First-principles data

At the DFT (PBEsol) level, Sb2O5 (Fdd2) (+1% biaxial strain in the (001) plane) shows an energy relative to the unstrained structure of 0.786 meV per atom. At the r2SCAN meta-GGA level, Br₄HgPbTl₂ (C2/m) ((010) plane strained biaxially by -0.75%) shows a lattice constant a of 13.76 Å, a b-axis lattice constant of 4.566 Å, a unit-cell edge length c of 9.389 Å, a density of 6.877 g/cm3, a mean nearest-neighbour distance of 3.127 Å and a shortest Tl–neighbor distance in the first coordination shell of 3.202 Å.